Simulation summary

Compound; System; Theory; Remark; Result
pristine amorphous HfO₂ surface; ligand transfer O* + SO2Cl2 → O-SO2Cl* + Cl*, which hands Cl to a top Hf atom (originally bonded to 5 O), simulation cell with a 1.19 nm² cross-section parallel to the surface; rev-vdW-DF2//r2SCAN+rVV10; "not checked against measurements; one patch of a glass that a learned potential made"; "adsorption energy before reaction (negative if bound) -0.79 eV; reaction energy (from the separated reactants to the product) -2.58 eV; reaction energy (from the separated reactants to the product, at the best site found) -3.38 eV"
gas-phase reaction HfCp2Me2 + H2O → HfCpMe2(OH) + CpH; -; r2SCAN-D4//PBE0-D3(BJ); "not checked against measurements; the barrier from the reactants' complex may be much higher"; activation enthalpy at 298 K (one step, from separated reactants) 67.5 kJ/mol
the gas-phase dissociative ionization e⁻ + Mo(NtBu)2(NMe2)2 → Mo(NtBu)(NMe2)2⁺ + NtBu + 2 e⁻; -; r2SCAN-D4//ωB97X-D3(BJ); not checked against measurements; thermochemical threshold energy at 0 K 10.25 eV
Ge–Si oxidation reaction between HO₂⁻ and the GeH(SiH₃)₂–SiH₃ molecular cluster model of SiGe in aqueous solution; 3 additional explicit water molecules, 1 M etchant, stepwise oxidation; ωB97M-V/C-PCM//B3LYP-D4; "this method missed its lab check; the change with temperature is unreliable; ωB97M-V's barriers for Ge and SiGe are far above those from measured etch rates"; log10 of the Eyring rate per bond in s⁻¹ (80 °C, 1 mol/L of etchant) 6.1
isolated neutral P–K diatomic system; energetically lowest electronic state obtained; scalar-relativistic r2SCAN; -; "highest occupied orbital energy (1.6 Å apart) -4.11 eV; highest occupied orbital energy (1.8 Å apart) -4.02 eV; highest occupied orbital energy (2 Å apart) -3.89 eV; highest occupied orbital energy (2.2 Å apart) -3.37 eV; highest occupied orbital energy (2.4 Å apart) -3.14 eV; highest occupied orbital energy (2.6 Å apart) -2.94 eV"
a-In-Ga-O (cation ratio In:Ga = 1:5); "Ga atom (bonded to 5 O; to 4 O without the defect; 3.32 Å from the defect) at an O vacancy holding one H (charge +1; as H on metal; the missing O was bonded to 3 Ga; nearest metals Ga at 2.0 Å, Ga at 2.2 Å, Ga at 2.7 Å, Ga at 3.0 Å and Ga at 3.3 Å)"; HSE06 on r2SCAN geometries; "such values missed their lab check; a learned potential made the glass; includes a lasting rearrangement of the glass"; quadrupole coupling C_Q of ⁷¹Ga 13.9 MHz
zinc on the Al sublattice at the Σ3 (112)[1-10] symmetric tilt grain boundary in RuAl with the CsCl structure; with 1.15 solute atoms per square nanometre; PBEsol; not checked against measurements; segregation energy from the same sort of site in bulk RuAl (negative if bound) (most stable site) -0.28 eV
reaction Mo(N(CH3)2)2(NH)* → Mo(N(CH3)2)2N* + H* on Mo/N-terminated β-Mo2N(001); -; harmonic transition-state theory on rev-vdW-DF2; this method missed its lab check on barriers; "log10 of the forward rate constant in s⁻¹ (200 °C) 7.9; log10 of the forward rate constant in s⁻¹ (300 °C) 9.0; log10 of the forward rate constant in s⁻¹ (400 °C) 9.7; log10 of the backward rate constant in s⁻¹ (300 °C, per site at unit coverages) 3.1"
α-cristobalite SiO2(101) with 4.9 single silanols per nm²; "O atom (in ClH3MoO3; bonded to H and Mo; donating an H bond to O) of the adsorbed product of the step O-MoCl2(OH)2* + H2O → O-MoCl(OH)3* + HCl (earlier: MoCl5 binds at O-H and loses Cl as HCl, then H2O replaces the grafted group's Cl with OH, releasing HCl (twice)), coverage 0.61 per nm²"; HSE06 ΔSCF on r2SCAN+rVV10 geometries; "its lab check passed, but had no case like this; the product may have lower forms"; "core-level O 1s binding energy (from the vacuum level of the adsorbate-free surface, calibrated to one measured line) 537.38 eV; core-level O 1s binding-energy shift (relative to the substrate's own line) -0.57 eV"
beta-Ga₂O₃; C_O-C_O complex, -1 charge state, total spin 1/2, 3-fold coordinated O site (mean O–Ga distance 1.87 Å) and 3-fold coordinated O site (mean O–Ga distance 1.87 Å), approximate point group C_2h; PBEsol on HSE06 geometries; -; "net spin on all the C atoms 0.53 electrons; net spin on all the Ga atoms 0.27 electrons; net spin on all the O atoms 0.20 electrons"
O-vacancy defect near the interface of an amorphous SiO₂ film on amorphous InGaZnO₄ (model #2); 6.6 Å into the amorphous InGaZnO4 from interface 1, total charge +1, reaction: H in the O vacancy → the vacancy + H on a nearby anion; HISS; "one path at one site in one model; not checked against measurements"; forward barrier 1.67 eV
bare AlN(10-10); "C atom (in CH3; bonded to 3 H, and to Al of the surface) of reacted SiHMe3 (split into C2H7Si (on Al and N) and CH3 (on Al)), coverage 1.08 per nm²"; HSE06 ΔSCF on r2SCAN+rVV10 geometries; "its lab check passed, but had no case like this; other products may be lower"; core-level C 1s binding energy (from the vacuum level of the adsorbate-free surface, calibrated to one measured line) 287.97 eV
the gas-phase reaction Hf(tBu)Cl3 → HfHCl3 + Me2C=CH2; -; CCSD(T)//PBE0-D3(BJ); not checked against measurements; reaction enthalpy at 298 K 114.2 kJ/mol
bare CoSi2(111), ending in a Si-Co-Si trilayer; "C atom (in CH3; bonded to 3 H, and to Si of the surface; one of 2 alike) of reacted AlMe3 (split into CH3Al (on Co and Si) and 2 × CH3 (on Si)), coverage 0.91 per nm²"; r2SCAN+rVV10; other products may be lower; "bond length C-H 1.09 Å; bond length C-Si (to the surface) 1.89 Å; height above the adsorbate-free surface's top heavy atom 1.9 Å"
isolated neutral Pd–Hf diatomic system; energetically lowest electronic state obtained; scalar-relativistic r2SCAN; -; "energy of the next electron configuration found above the lowest (1.5 Å apart) 0.24 eV; energy of the next electron configuration found above the lowest (1.6 Å apart) 0.23 eV; energy of the next electron configuration found above the lowest (1.8 Å apart) 0.22 eV; energy of the next electron configuration found above the lowest (2 Å apart) 0.23 eV; energy of the next electron configuration found above the lowest (2.2 Å apart) 0.61 eV"
gaseous TeH(vinyl); name: hydrido(vinyl)tellurium; ωB97M-V//ωB97X-D3(BJ); the ion is at best metastable; root-mean-square radius of the extra electron's orbital in the relaxed anion 2.3 Å
hcp Ru asymmetric 70° GB (10 -6 -4 1)/(8 -6 -2 -9) with interstitial F; position 11 in the MLIP stability order of 79 sites (most stable = 1), coverage of 0.99 solute atoms per nm²; PBEsol + Landauer transport; the same calculation in r2SCAN missed its lab check on pure metals' clean boundaries; "specific resistance added to the clean boundary's 0.094 fΩ m²; specific resistance 0.857 fΩ m²; mean electron reflection probability (incident from the (10 -6 -4 1) grain) 54.6 %; mean electron reflection probability (incident from the (8 -6 -2 -9) grain) 60.1 %; Landauer conductance per area 0.6696 ×10¹⁵ S/m²"
hydroxylated ZrO₂(-111) in the monoclinic phase, with 4.5 bridging OH/nm²; tetrakis(ethylmethylamido)hafnium adsorbed, cell footprint 1.33 nm²; optB88-vdW//r2SCAN+rVV10; "not checked against measurements; includes a rearrangement of the surface"; molecular adsorption energy (negative if bound) -2.22 eV
gaseous FeH(CO)4⁺; singlet, cation of: tetracarbonylhydridoiron; ωB97X-D3(BJ); -; "Hirshfeld charge on the Fe atom 0.19 e; Hirshfeld charge on the H atom -0.01 e; least positive Hirshfeld charge on one carbonyl ligand 0.19 e; most positive Hirshfeld charge on one carbonyl ligand 0.21 e"
single zirconium atom adsorbed on the Si-terminated (021) facet of ZrSi₂ in the C49 structure; surface atoms repositioned to the most stable arrangement identified in the cell of the ideal termination; RPBE; "the same calculation in r2SCAN missed its lab check on pure metals' adatoms; uses lower magnetic states in which it wasn't relaxed"; "migration barrier (along [100]) 0.94 eV; activation energy of diffusion, formation plus migration (along [100], stoichiometric crystal at 300 °C) 2.82 eV"
amorphous In-Ga-Zn-O (In:Ga:Zn = 2:1:1); "Zn atom (bonded to 5 O; 3.48 Å from the defect) at an O vacancy holding one H (charge -1; as H on metal; the missing O was bonded to 1 In, 1 Ga and 1 Zn; nearest metals Zn at 1.9 Å, In at 2.2 Å, Ga at 2.4 Å, Ga at 3.0 Å and Ga at 3.4 Å)"; r²SCAN; "not checked against measurements; a learned potential made the glass; metals trap two of the electrons, and in HSE06 such forms are almost never as stable as charge +1; includes a lasting rearrangement of the glass; without the cell's charged background, about 0.2 eV higher per unit of positive charge; with the core hole its sign may differ"; "initial-state Zn 1s binding-energy shift (relative to its element's mean in the defect-free film) -0.23 eV; initial-state Zn 1s binding-energy shift (relative to the same atom without the defect) -0.25 eV"
amorphous In-Ga-Zn oxide (In:Ga:Zn = 1:3:2); "Ga atom (bonded to 5 O; 3.86 Å from the defect) at an O vacancy (charge +2; the missing O was bonded to 1 In, 1 Ga and 1 Zn; nearest metals Zn at 2.4 Å, In at 2.5 Å, Ga at 2.8 Å, Zn at 3.1 Å and Zn at 3.3 Å)"; r²SCAN; "not checked against measurements; a learned potential made the glass; without the cell's charged background, about 0.2 eV higher per unit of positive charge; with the core hole its sign may differ"; "initial-state Ga 1s binding-energy shift (relative to its element's mean in the defect-free film) 0.14 eV; initial-state Ga 1s binding-energy shift (relative to the same atom without the defect) 0.17 eV"
polar o-HfO₂ with 6.25% of the cations replaced by Al, placed by filling adjacent cation planes normal to its b axis in turn, and 1.56% of the O sites vacant for compensation; stress-free Hf₃₀Al₂O₆₃ cell, monodomain, 1 = long axis, 3 = polarization direction with fluorite as the nonpolar reference; HSE06; not checked against measurements; "elastic constant C44 86 GPa; elastic constant C55 58 GPa; elastic constant C66 108 GPa"
gas-phase reaction InEt2 → InEt + Et; -; a collision-limit estimate on r2SCAN-D4//PBE0-D3(BJ); not checked against measurements; "log10 of an upper bound on the high-pressure rate constant in s⁻¹ (200 °C) 8.7; log10 of an upper bound on the high-pressure rate constant in s⁻¹ (300 °C) 10.5; log10 of an upper bound on the high-pressure rate constant in s⁻¹ (400 °C) 11.7"